First-principles data

Formula & Space group & System & Method & Remark & Result \\
\hline
4H-SiC & P63mc & Ti on Si's site next to interstitial C, 4H polytype, charge -2, on the Si site with 4 C at 1.88 to 1.89 Å and the C site with 4 Si at 1.88 to 1.90 Å, atom: Ti with 5 C at 1.96 to 2.07 Å, part of the defect & PBEsol ΔSCF on r2SCAN geometries & such values missed their lab check, which had only other elements & core-level Ti 2p binding-energy shift (relative to Ti on Si's site at charge 0) -1.86 eV \\
monoclinic HfO2(010) between TiN(001) electrodes with 3.7 more O per nm² & - & Ti atom (bonded to 1 H at 1.97 Å and 5 N at 2.02 to 2.17 Å; bonded to the added H; 4.1 Å into the electrode from the electrode's other outer plane) at interstitial H (2.7 Å into the electrode from the electrode's outer plane) in a stack & PBEsol ΔSCF on r2SCAN geometries & atoms' shifts narrowly missed their lab check; one small model of the interface & core-level Ti 2p binding-energy shift (relative to the same atom without the defect) -0.18 eV; initial-state part of the Ti 2p shift (relative to the same atom without the defect) -0.20 eV; final-state (screening) part of the Ti 2p shift (relative to the same atom without the defect) 0.02 eV \\
Ti$_{3}$AlC(001)/a-HfO$_{2}$/Ti$_{3}$AlC(001) MIM structure & - & Ti atom (bonded to 1 C at 2.15 Å, 2 O at 2.22 to 2.28 Å and 2 Al at 2.93 to 3.14 Å; bonded to the added O; in the electrode's outer plane) at interstitial O (1.2 Å outside the electrode's outer plane) in a stack & r2SCAN ΔSCF & atoms' shifts narrowly missed their lab check; one small model of the interface; includes a wider rearrangement of the stack; the stack's own moments are left out & core-level Ti 2p binding-energy shift (relative to the same atom without the defect) 0.32 eV \\
tetragonal STO & - & substitutional magnesium on the titanium site adjacent to an oxygen vacancy, charge 0, on the O site with 2 Ti at 1.96 Å and 4 Sr at 2.76 Å, atom: Ti with 5 O at 1.78 to 1.94 Å, 2.1 Å from the defect & r2SCAN ΔSCF & such values missed their lab check, which had only other elements & core-level Ti 2p binding-energy shift (relative to the perfect crystal) -0.29 eV; initial-state part of the Ti 2p shift (relative to the perfect crystal) -0.42 eV; final-state (screening) part of the Ti 2p shift (relative to the perfect crystal) 0.13 eV \\